Calculated properties

Q: What does DFT (PBEsol) give for tetragonal Fe6PtCo in P4/mmm ((110) biaxial strain, ε∥ = +3%, ε⊥ = 0)?
A: The mean distance to the nearest neighbour is 2.510 Å, the shortest distance from Co to its first shell of neighbours is 2.487 Å and the longest distance from Co to its first shell of neighbours is 2.487 Å.

Q: What does DFT (PBE) give for monoclinic Ni3Sn3Sb in Cm?
A: The lattice constant a is 12.29 Å, the lattice constant b is 4.092 Å, the lattice constant c is 5.323 Å, the density is 8.406 g/cm³, the mean distance to the nearest neighbour is 2.611 Å and the β of the conventional cell is 105.1 °.